Simulation summary

Q: What does PBE give for thiospinel CuTi<sub>2</sub>S<sub>4</sub> (#227) (-2% biaxial strain in the (001) plane)?
A: The strain energy E<sub>s</sub> is 6.246 meV per atom and the ⟨σ<sub>∥</sub>⟩ (tension positive) is -2.776 GPa.

Task: estimate the PBEsol result for Co<sub>5</sub>CuSn<sub>2</sub> (#25).
Answer: magnetic moment 0.64 μB/atom

Q: What does PBE+U give for Ba<sub>4</sub>Co<sub>2</sub>In<sub>2</sub>O<sub>9</sub> (#69)?
A: The magnetic moment is 0.00 μB/atom.

Task: estimate the MACE-MPA-0 (machine-learned potential) result for Ta2Mo2CN3 (C2/m) (remark: doubtful: it relaxed to a cell whose proportions differ from the given one's by over 8%).
Answer: atomic volume 10.7 Å^3/atom